Calculated properties

HSE06 on r2SCAN geometries predicts that a Zn atom (bonded to 4 O; to 5 O without the defect; 2.33 Å from the defect) at an O vacancy holding one H (charge +1; as H on metal; the missing O was bonded to 1 In and 2 Zn; nearest metals Zn at 2.0 Å, In at 2.1 Å, Zn at 2.3 Å, Ga at 2.8 Å and Ga at 3.0 Å) in amorphous-phase InGaZnO4 (remark: such values missed their lab check; a learned potential made the glass) has a nuclear quadrupole coupling constant C_Q of ⁶⁷Zn of -16.4 MHz.